Hg2Mg5S4Se3 (space group R3m) by MS1 => electron effective mass m* 0.17 m0
Br4GePb (space group P2/m) by r²SCAN+rVV10 => crystallographic density Dx 5.178 g/cc, mean nearest-neighbour (NN) spacing 2.866 angstrom, length of lattice vector a 6.326 angstrom, lattice parameter b 4.155 angstrom, c-axis lattice parameter 7.315 angstrom, cell angle beta (conventional cell) 90.71 °